Computed values

crystal & space group & functional & remark & formation energy [eV atom⁻¹] \\
\hline
ZrNb$_2$N & P4/nmm, #129 & TM & - & -0.90 \\
MgHg$_2$ZnTe$_3$S & Cm, #8 & HSE06 & - & -0.58 \\
AlClBrI & P21/m & SCAN & doubtful: it includes the strain energy of another functional's geometry & -1.22 \\
V$_3$In & Cmmm, #65 & SevenNet-l3i5 (machine-learned potential) & - & 0.14 \\
SrPdZnAl2 & I4mm & PBEsol & - & -0.50 \\
Au$_4$ZrS$_4$ & I$\bar{4}$2m, #121 & r²SCAN+SOC & - & -0.36 \\
Cs$_2$Li$_2$SeTe & P4mm, #99 & PBEsol+D3(BJ) & - & -1.30 \\
In$_4$P$_2$AsSb & R3m, #160 & PBEsol & - & -0.13 \\